Calculated properties

r²SCAN run on TiNiGe in Pnma, (010) surface, 7.4 Å film finished: surface energy σ = 2.35 J/m^2
r²SCAN+SOC run on hexagonal PdPt3 in P63/mmc, (0001) facet, 7.0 Å thin film finished: surface energy σ = 1.48 J/m^2
PET-OMAD-S (machine-learned potential) run on trigonal Br6HgRbSc in P312, (11-20) facet, 3.5 Å thin film finished: surface energy σ = 0.11 J/m^2
HSE run on cubic Cu2P in Fm-3m, (111) facet, 9.4 Å thin film (remark: doubtful: it includes the strain energy of another functional's geometry) finished: surface energy σ = 0.73 J/m^2
SevenNet-l3i5 (machine-learned potential) run on Cs4PtO4 in I4/m, (100) surface, 8.5 Å film finished: surface energy σ = 0.21 J/m^2
GGA-PBEsol run on tetragonal SnTiZr in P4/nmm, (100) facet, 9.9 Å thin film finished: surface energy σ = 2.04 J/m^2
TM run on rhombohedral AlSbTeZn in R3m, (11-20) facet, 4.3 Å thin film (remark: doubtful: it includes the strain energy of another functional's geometry) finished: surface energy σ = 0.45 J/m^2
PET-OMat-S (machine-learned potential) run on CrB-type GeY, (110) facet, 15.8 Å thin film finished: surface energy σ = 1.30 J/m^2